Calculated properties

With HSE06 trap levels in a multiphonon trap-assisted tunnelling and Tsu-Esaki device model, we obtain for vacancy on a fourfold site neighboring Al in 3 nm thick HfO2 over a 1.6 nm SiO2 interlayer with a dipole potential step of +0.4 V a log10 of the gate leakage in A/cm² of -4.96.